Computed values

PBE predicts that the (010) surface plane of fergusonite YTaO4 in C2/c, monoclinic (5.5 Å film) has an electron affinity of 3.01 eV.
revPBE+D3(BJ) gives the (11-20) surface plane of MgCdZn3S5 in R3m, rhombohedral (3.9 Å film) an electron affinity of 2.89 eV.
r2SCAN predicts that the (100) surface plane of RbKS3 in Cmc21, orthorhombic (11.0 Å film) has an electron affinity of 3.04 eV.
PBE predicts that the (010) surface plane of Ge2STe in Cm, monoclinic (4.0 Å film) has an electron affinity of 3.95 eV.
LDA gives a (11-20)-oriented film of Ga2PSb (about 8 Å thick, with As for the outermost Sb) an electron affinity of 4.20 eV.
LDA gives a two-dimensional structure of Sn2SSe3 in Pc, monoclinic (1 layer) (remark: doubtful) an electron affinity of 5.45 eV.
optB86b-vdW predicts that the (11-20) surface plane of TlAlPAs in P3m1, trigonal (6.2 Å film) has an electron affinity of 4.86 eV.
LDA predicts that a two-dimensional structure of molysite (FeCl3) in R-3, rhombohedral (2 layers) (remark: not the ground state) has an electron affinity of 7.19 eV.